DFT results

the ligand redistribution SiCl(CH3)3(g) + Al(CH3)3(g) → Si(CH3)4(g) + Al(CH3)2Cl(g) was studied in transition-state theory with Eckart tunneling on PW6B95-D3(BJ)//ωB97X-D3(BJ) (remark: not checked against measurements), where its log₁₀ of the second-order rate constant (cm³ molecule⁻¹ s⁻¹) in the infinite-pressure limit at 100 °C equals -27.6, its log₁₀ of the second-order rate constant (cm³ molecule⁻¹ s⁻¹) in the infinite-pressure limit at 200 °C equals -25.0, its log₁₀ of the second-order rate constant (cm³ molecule⁻¹ s⁻¹) in the infinite-pressure limit at 300 °C equals -23.3 and its log₁₀ of the second-order rate constant (cm³ molecule⁻¹ s⁻¹) in the infinite-pressure limit at 400 °C equals -22.0.
Within transition-state theory with Eckart tunneling on r2SCAN-D4//ωB97X-D3(BJ), the reaction of WO2Cl2 with CH3OH to form WO2(CH3O)Cl and HCl in the gas phase (remark: the same calculation in ωB97M-V missed its lab check on rates) is found to have a log₁₀ of the second-order rate constant (cm³ molecule⁻¹ s⁻¹) in the infinite-pressure limit at 100 °C of -15.7, a log₁₀ of the second-order rate constant (cm³ molecule⁻¹ s⁻¹) in the infinite-pressure limit at 200 °C of -15.4, a log₁₀ of the second-order rate constant (cm³ molecule⁻¹ s⁻¹) in the infinite-pressure limit at 300 °C of -15.2 and a log₁₀ of the second-order rate constant (cm³ molecule⁻¹ s⁻¹) in the infinite-pressure limit at 400 °C of -15.0.
Within transition-state theory with Eckart tunneling on r2SCAN-D4//ωB97X-D3(BJ), the gas-phase reaction Si(CH3)3(N(CH3)2) + Si(OH)2(OSiH3)2 → Si(CH3)3(OSi(OH)(OSiH3)2) + HN(CH3)2 (second reactant: a molecular model of a geminal silanol; surface modeled: silica) (remark: not checked against measurements) is found to have a log₁₀ of the second-order rate constant (cm³ molecule⁻¹ s⁻¹) in the infinite-pressure limit at 100 °C of -21.2, a log₁₀ of the second-order rate constant (cm³ molecule⁻¹ s⁻¹) in the infinite-pressure limit at 200 °C of -20.5, a log₁₀ of the second-order rate constant (cm³ molecule⁻¹ s⁻¹) in the infinite-pressure limit at 300 °C of -20.1 and a log₁₀ of the second-order rate constant (cm³ molecule⁻¹ s⁻¹) in the infinite-pressure limit at 400 °C of -19.7.
Within transition-state theory with Eckart tunneling on CCSD(T)//ωB97X-D3(BJ), the reaction of Al(CH3)2Cl with CH3OH to form Al(CH3O)(CH3)Cl and CH4 in the gas phase (remark: the same calculation in ωB97M-V missed its lab check on rates; overstated, as the saddle lies below the reactants) is found to have a log₁₀ of the second-order rate constant (cm³ molecule⁻¹ s⁻¹) in the infinite-pressure limit at 100 °C of -12.3, a log₁₀ of the second-order rate constant (cm³ molecule⁻¹ s⁻¹) in the infinite-pressure limit at 200 °C of -12.7, a log₁₀ of the second-order rate constant (cm³ molecule⁻¹ s⁻¹) in the infinite-pressure limit at 300 °C of -12.9 and a log₁₀ of the second-order rate constant (cm³ molecule⁻¹ s⁻¹) in the infinite-pressure limit at 400 °C of -13.1.
Within transition-state theory with Eckart tunneling on PBE0-D3(BJ)//ωB97X-D3(BJ), the ligand redistribution NbCl5(g) + AlH(CH3)2(g) → NbHCl4(g) + Al(CH3)2Cl(g) (remark: not checked against measurements; in ωB97M-V at 300 °C it's limited by collisions, so only an upper bound; overstated, as the saddle lies below the reactants) is found to have a log₁₀ of the second-order rate constant (cm³ molecule⁻¹ s⁻¹) in the infinite-pressure limit at 100 °C of -9.5, a log₁₀ of the second-order rate constant (cm³ molecule⁻¹ s⁻¹) in the infinite-pressure limit at 200 °C of -9.4, a log₁₀ of the second-order rate constant (cm³ molecule⁻¹ s⁻¹) in the infinite-pressure limit at 300 °C of -9.4 and a log₁₀ of the second-order rate constant (cm³ molecule⁻¹ s⁻¹) in the infinite-pressure limit at 400 °C of -9.4.
the ligand redistribution AlF3(g) + SiCl4(g) → AlClF2(g) + SiCl3F(g) was studied in transition-state theory with Eckart tunneling on r2SCAN-D4//ωB97X-D3(BJ) (remark: not checked against measurements), where its log₁₀ of the second-order rate constant (cm³ molecule⁻¹ s⁻¹) in the infinite-pressure limit at 100 °C equals -14.6, its log₁₀ of the second-order rate constant (cm³ molecule⁻¹ s⁻¹) in the infinite-pressure limit at 200 °C equals -14.5, its log₁₀ of the second-order rate constant (cm³ molecule⁻¹ s⁻¹) in the infinite-pressure limit at 300 °C equals -14.4 and its log₁₀ of the second-order rate constant (cm³ molecule⁻¹ s⁻¹) in the infinite-pressure limit at 400 °C equals -14.3.
the reaction of Pt(CH2CHCH2)2 with CH3OH to form Pt(CH2CHCH2)(CH3O) and CH3CHCH2 in the gas phase was studied in transition-state theory with Eckart tunneling on PBE0-D3(BJ)//ωB97X-D3(BJ) (remark: the same calculation in ωB97M-V missed its lab check on rates), where its log₁₀ of the second-order rate constant (cm³ molecule⁻¹ s⁻¹) in the infinite-pressure limit at 100 °C equals -21.9, its log₁₀ of the second-order rate constant (cm³ molecule⁻¹ s⁻¹) in the infinite-pressure limit at 200 °C equals -20.3, its log₁₀ of the second-order rate constant (cm³ molecule⁻¹ s⁻¹) in the infinite-pressure limit at 300 °C equals -19.1 and its log₁₀ of the second-order rate constant (cm³ molecule⁻¹ s⁻¹) in the infinite-pressure limit at 400 °C equals -18.3.
Within transition-state theory with Eckart tunneling on PW6B95-D3(BJ)//ωB97X-D3(BJ), the gas-phase ligand exchange ScCl3 + SiH2I2 → ScCl2I + SiH2ClI (remark: not checked against measurements) is found to have a log₁₀ of the second-order rate constant (cm³ molecule⁻¹ s⁻¹) in the infinite-pressure limit at 100 °C of -15.9, a log₁₀ of the second-order rate constant (cm³ molecule⁻¹ s⁻¹) in the infinite-pressure limit at 200 °C of -15.7, a log₁₀ of the second-order rate constant (cm³ molecule⁻¹ s⁻¹) in the infinite-pressure limit at 300 °C of -15.6 and a log₁₀ of the second-order rate constant (cm³ molecule⁻¹ s⁻¹) in the infinite-pressure limit at 400 °C of -15.5.
SiH2I2 + Si2H6 → SiH3SiHI2 + SiH4 (silylation, gas phase) was studied in transition-state theory with Eckart tunneling on CCSD(T)//ωB97X-D3(BJ) (remark: not checked against measurements; its basis overbinds saddles with such heavy atoms, so the barrier is probably too low), where its log₁₀ of the second-order rate constant (cm³ molecule⁻¹ s⁻¹) in the infinite-pressure limit at 100 °C equals -50.2, its log₁₀ of the second-order rate constant (cm³ molecule⁻¹ s⁻¹) in the infinite-pressure limit at 200 °C equals -42.7, its log₁₀ of the second-order rate constant (cm³ molecule⁻¹ s⁻¹) in the infinite-pressure limit at 300 °C equals -37.8 and its log₁₀ of the second-order rate constant (cm³ molecule⁻¹ s⁻¹) in the infinite-pressure limit at 400 °C equals -34.4.
the gas-phase abstraction RuCl4 + H → RuCl3 + HCl was studied in transition-state theory with Eckart tunneling on CCSD(T)//ωB97X-D3(BJ) (remark: not checked against measurements; in ωB97M-V at 300 °C it's limited by collisions, so only an upper bound; a ground state's spin is unsure; needs a change of spin, so may be far slower; a far lower saddle may exist; overstated, as the saddle lies below the reactants; its basis overbinds saddles with such heavy atoms, so the barrier is probably too low), where its common logarithm of the quartet-path rate coefficient (cm³ molec⁻¹ s⁻¹) in the high-pressure limit (HPL) at 100 °C equals -8.7, its common logarithm of the quartet-path rate coefficient (cm³ molec⁻¹ s⁻¹) in the high-pressure limit (HPL) at 200 °C equals -8.6, its common logarithm of the quartet-path rate coefficient (cm³ molec⁻¹ s⁻¹) in the high-pressure limit (HPL) at 300 °C equals -8.6 and its common logarithm of the quartet-path rate coefficient (cm³ molec⁻¹ s⁻¹) in the high-pressure limit (HPL) at 400 °C equals -8.5.
Within transition-state theory with Eckart tunneling on PW6B95-D3(BJ)//ωB97X-D3(BJ), the gas-phase reaction Ru(chd)(CO)2 + Si(CH3)(OSiH3)3 → Ru(Si(OSiH3)3)(CH3)(chd)(CO)2 (second reactant: a molecular model of a methyl; surface modeled: a low-k organosilicate; chd: 1,3-cyclohexadiene) (remark: not checked against measurements) is found to have a log₁₀ of the second-order rate constant (cm³ molecule⁻¹ s⁻¹) in the infinite-pressure limit at 100 °C of -22.6, a log₁₀ of the second-order rate constant (cm³ molecule⁻¹ s⁻¹) in the infinite-pressure limit at 200 °C of -21.5, a log₁₀ of the second-order rate constant (cm³ molecule⁻¹ s⁻¹) in the infinite-pressure limit at 300 °C of -20.7 and a log₁₀ of the second-order rate constant (cm³ molecule⁻¹ s⁻¹) in the infinite-pressure limit at 400 °C of -20.1.
the gas-phase abstraction MoCl4 + CH3 → MoCl3 + CH3Cl was studied in transition-state theory with Eckart tunneling on r2SCAN-D4//ωB97X-D3(BJ) (remark: not checked against measurements), where its log₁₀ of the second-order rate constant (cm³ molecule⁻¹ s⁻¹) in the infinite-pressure limit at 100 °C equals -15.6, its log₁₀ of the second-order rate constant (cm³ molecule⁻¹ s⁻¹) in the infinite-pressure limit at 200 °C equals -14.9, its log₁₀ of the second-order rate constant (cm³ molecule⁻¹ s⁻¹) in the infinite-pressure limit at 300 °C equals -14.5 and its log₁₀ of the second-order rate constant (cm³ molecule⁻¹ s⁻¹) in the infinite-pressure limit at 400 °C equals -14.1.
the gas-phase reaction MoOCl4 + SiH(OSiH3)3 → MoH(O)Cl3 + SiCl(OSiH3)3 (second reactant: a molecular model of a hydride; surface modeled: silica) was studied in transition-state theory with Eckart tunneling on PBE0-D3(BJ)//ωB97X-D3(BJ) (remark: not checked against measurements; part of the path wasn't followed, so the barrier may be higher), where its log₁₀ of the second-order rate constant (cm³ molecule⁻¹ s⁻¹) in the infinite-pressure limit at 100 °C equals -24.1, its log₁₀ of the second-order rate constant (cm³ molecule⁻¹ s⁻¹) in the infinite-pressure limit at 200 °C equals -22.4, its log₁₀ of the second-order rate constant (cm³ molecule⁻¹ s⁻¹) in the infinite-pressure limit at 300 °C equals -21.3 and its log₁₀ of the second-order rate constant (cm³ molecule⁻¹ s⁻¹) in the infinite-pressure limit at 400 °C equals -20.4.
MoOCl4 + SiHCl3 → MoO(SiCl3)Cl3 + HCl (silylation, gas phase) was studied in transition-state theory with Eckart tunneling on PBE0-D3(BJ)//ωB97X-D3(BJ) (ωB97X-V for some structures) (remark: not checked against measurements), where its log₁₀ of the second-order rate constant (cm³ molecule⁻¹ s⁻¹) in the infinite-pressure limit at 100 °C equals -32.0, its log₁₀ of the second-order rate constant (cm³ molecule⁻¹ s⁻¹) in the infinite-pressure limit at 200 °C equals -28.4, its log₁₀ of the second-order rate constant (cm³ molecule⁻¹ s⁻¹) in the infinite-pressure limit at 300 °C equals -26.1 and its log₁₀ of the second-order rate constant (cm³ molecule⁻¹ s⁻¹) in the infinite-pressure limit at 400 °C equals -24.4.
Within transition-state theory with Eckart tunneling on r2SCAN-D4//ωB97X-D3(BJ), the gas-phase ligand exchange Al(CH3CH(CH3)O)(CH3)2 + SiH3N(CH3)2 → Al(CH3CH(CH3)O)(N(CH3)2)(CH3) + SiH3CH3 (remark: not checked against measurements) is found to have a log₁₀ of the second-order rate constant (cm³ molecule⁻¹ s⁻¹) in the infinite-pressure limit at 100 °C of -19.1, a log₁₀ of the second-order rate constant (cm³ molecule⁻¹ s⁻¹) in the infinite-pressure limit at 200 °C of -18.8, a log₁₀ of the second-order rate constant (cm³ molecule⁻¹ s⁻¹) in the infinite-pressure limit at 300 °C of -18.6 and a log₁₀ of the second-order rate constant (cm³ molecule⁻¹ s⁻¹) in the infinite-pressure limit at 400 °C of -18.4.
Within transition-state theory with Eckart tunneling on r2SCAN-D4//ωB97X-D3(BJ), the gas-phase reaction H2O + Si(NH2)4 → NH3 + Si(OH)(NH2)3 (second reactant: a molecular model of an amino group; surface modeled: silicon nitride) (remark: not checked against measurements) is found to have a log₁₀ of the second-order rate constant (cm³ molecule⁻¹ s⁻¹) in the infinite-pressure limit at 100 °C of -22.1, a log₁₀ of the second-order rate constant (cm³ molecule⁻¹ s⁻¹) in the infinite-pressure limit at 200 °C of -20.3, a log₁₀ of the second-order rate constant (cm³ molecule⁻¹ s⁻¹) in the infinite-pressure limit at 300 °C of -19.1 and a log₁₀ of the second-order rate constant (cm³ molecule⁻¹ s⁻¹) in the infinite-pressure limit at 400 °C of -18.2.
the gas-phase abstraction Rh(Me-amd)(CO)2 + H → Rh(CH3NC(CH3)NCH2)(CO)2 + H2 (Me-amd: N,N'-dimethylacetamidinate) was studied in transition-state theory with Eckart tunneling on PW6B95-D3(BJ)//ωB97X-D3(BJ) (remark: not checked against measurements), where its log₁₀ of the second-order rate constant (cm³ molecule⁻¹ s⁻¹) in the infinite-pressure limit at 100 °C equals -11.4, its log₁₀ of the second-order rate constant (cm³ molecule⁻¹ s⁻¹) in the infinite-pressure limit at 200 °C equals -11.3, its log₁₀ of the second-order rate constant (cm³ molecule⁻¹ s⁻¹) in the infinite-pressure limit at 300 °C equals -11.2 and its log₁₀ of the second-order rate constant (cm³ molecule⁻¹ s⁻¹) in the infinite-pressure limit at 400 °C equals -11.1.
Within transition-state theory with Eckart tunneling on r2SCAN-D4//ωB97X-D3(BJ), the gas-phase reaction Ru(cyclo[CHCHCHCHN])(EtCp) + Si(NH2)4 → Ru(NHSi(NH2)3)(EtCp) + cyclo[CHCHCHCHNH] (second reactant: a molecular model of an amino group; surface modeled: silicon nitride) (remark: not checked against measurements; another of the model's groups binds in the highest saddle, which may lie too low) is found to have a log₁₀ of the second-order rate constant (cm³ molecule⁻¹ s⁻¹) in the infinite-pressure limit at 100 °C of -27.5, a log₁₀ of the second-order rate constant (cm³ molecule⁻¹ s⁻¹) in the infinite-pressure limit at 200 °C of -25.0, a log₁₀ of the second-order rate constant (cm³ molecule⁻¹ s⁻¹) in the infinite-pressure limit at 300 °C of -23.3 and a log₁₀ of the second-order rate constant (cm³ molecule⁻¹ s⁻¹) in the infinite-pressure limit at 400 °C of -22.1.
Within transition-state theory with Eckart tunneling on r2SCAN-D4//ωB97X-D3(BJ), the gas-phase reaction HN(CH3)2 + Si(NH2)(OSiH3)3 → NH3 + Si(OSiH3)3(N(CH3)2) (second reactant: a molecular model of an amino group on oxide; surface modeled: silicon oxynitride) (remark: not checked against measurements; part of the path wasn't followed, so the barrier may be higher) is found to have a log₁₀ of the second-order rate constant (cm³ molecule⁻¹ s⁻¹) in the infinite-pressure limit at 100 °C of -28.1, a log₁₀ of the second-order rate constant (cm³ molecule⁻¹ s⁻¹) in the infinite-pressure limit at 200 °C of -25.8, a log₁₀ of the second-order rate constant (cm³ molecule⁻¹ s⁻¹) in the infinite-pressure limit at 300 °C of -24.2 and a log₁₀ of the second-order rate constant (cm³ molecule⁻¹ s⁻¹) in the infinite-pressure limit at 400 °C of -23.0.
Within transition-state theory with Eckart tunneling on CCSD(T)//ωB97X-D3(BJ), the ligand redistribution CuCl(g) + Si2H6(g) → CuH(g) + SiH3SiH2Cl(g) (remark: not checked against measurements; its basis overbinds saddles with such heavy atoms, so the barrier is probably too low) is found to have a log₁₀ of the second-order rate constant (cm³ molecule⁻¹ s⁻¹) in the infinite-pressure limit at 100 °C of -14.1, a log₁₀ of the second-order rate constant (cm³ molecule⁻¹ s⁻¹) in the infinite-pressure limit at 200 °C of -13.3, a log₁₀ of the second-order rate constant (cm³ molecule⁻¹ s⁻¹) in the infinite-pressure limit at 300 °C of -13.0 and a log₁₀ of the second-order rate constant (cm³ molecule⁻¹ s⁻¹) in the infinite-pressure limit at 400 °C of -12.8.
Within transition-state theory with Eckart tunneling on ωB97M-V//ωB97X-D3(BJ), the gas-phase abstraction SiH3N(CH3)2 + OH → SiH2N(CH3)2 + H2O (remark: overstated, as the saddle lies below the reactants) is found to have a log₁₀ of the second-order rate constant (cm³ molecule⁻¹ s⁻¹) in the infinite-pressure limit at 100 °C of -12.0, a log₁₀ of the second-order rate constant (cm³ molecule⁻¹ s⁻¹) in the infinite-pressure limit at 200 °C of -12.1, a log₁₀ of the second-order rate constant (cm³ molecule⁻¹ s⁻¹) in the infinite-pressure limit at 300 °C of -12.1 and a log₁₀ of the second-order rate constant (cm³ molecule⁻¹ s⁻¹) in the infinite-pressure limit at 400 °C of -12.1.
Within transition-state theory with Eckart tunneling on r2SCAN-D4//ωB97X-D3(BJ), the gas-phase protolysis Si(CH3)3(N(CH3)2) + HCl → SiCl(CH3)3 + HN(CH3)2 (remark: the same calculation in ωB97M-V missed its lab check on rates; overstated, as the saddle lies below the reactants) is found to have a log₁₀ of the second-order rate constant (cm³ molecule⁻¹ s⁻¹) in the infinite-pressure limit at 100 °C of -15.9, a log₁₀ of the second-order rate constant (cm³ molecule⁻¹ s⁻¹) in the infinite-pressure limit at 200 °C of -15.6, a log₁₀ of the second-order rate constant (cm³ molecule⁻¹ s⁻¹) in the infinite-pressure limit at 300 °C of -15.3 and a log₁₀ of the second-order rate constant (cm³ molecule⁻¹ s⁻¹) in the infinite-pressure limit at 400 °C of -15.1.
the gas-phase oxidative addition Rh(C2H4)Cp + H2 → RhH2(C2H4)Cp was studied in transition-state theory with Eckart tunneling on ωB97M-V//ωB97X-D3(BJ) (remark: this method missed its lab check on rates; in ωB97M-V at 300 °C it's limited by collisions, so only an upper bound; overstated, as the saddle lies below the reactants; may be far slower at low pressure), where its log₁₀ of the second-order rate constant (cm³ molecule⁻¹ s⁻¹) in the infinite-pressure limit at 100 °C equals -8.8, its log₁₀ of the second-order rate constant (cm³ molecule⁻¹ s⁻¹) in the infinite-pressure limit at 200 °C equals -8.8, its log₁₀ of the second-order rate constant (cm³ molecule⁻¹ s⁻¹) in the infinite-pressure limit at 300 °C equals -8.7 and its log₁₀ of the second-order rate constant (cm³ molecule⁻¹ s⁻¹) in the infinite-pressure limit at 400 °C equals -8.7.
the ligand redistribution MoF6(g) + SiH2Cl2(g) → MoHF5(g) + SiHCl2F(g) was studied in transition-state theory with Eckart tunneling on PW6B95-D3(BJ)//ωB97X-D3(BJ) (remark: not checked against measurements), where its log₁₀ of the second-order rate constant (cm³ molecule⁻¹ s⁻¹) in the infinite-pressure limit at 100 °C equals -25.5, its log₁₀ of the second-order rate constant (cm³ molecule⁻¹ s⁻¹) in the infinite-pressure limit at 200 °C equals -23.3, its log₁₀ of the second-order rate constant (cm³ molecule⁻¹ s⁻¹) in the infinite-pressure limit at 300 °C equals -21.8 and its log₁₀ of the second-order rate constant (cm³ molecule⁻¹ s⁻¹) in the infinite-pressure limit at 400 °C equals -20.7.